DFT results

[r²SCAN] BaAcFe2O5 (P4/mmm, No. 123): strain at the best match to Fe(001) that keeps its symmetry = 1.3 %, smallest cell that fits Fe(001) within 2% = 16 Å², strain at the best simple match to Fe(001) that keeps its symmetry = 1.3 %, strain at the best simple match to Fe(001) = 1.3 %
[r²SCAN+rVV10] Pm-3m Pd3Sn(100) on Fm-3m SrO(100): shortest distance across = 2.33 Å, interface dipole = 2.45 eV